{"formula": "NH4YbP2O7", "sg": "P21/c", "xc": "r²SCAN", "electron effective mass along b [m₀]": 29}